Simulation summary

GGA-PBEsol predicts that Al4NPAs2 in #111 has a bulk modulus B0 of 95 GPa.